Simulation summary

Within ωB97M-V//r²SCAN+rVV10, HF adsorbed on α-cristobalite SiO2(101) with 2.4 OSiMe3 and 2.4 OH per nm² (coverage 0.61 per nm², intact) (remark: not checked against measurements; one of several forms of this termination) is found to have an adsorption energy (negative if bound) of -0.61 eV.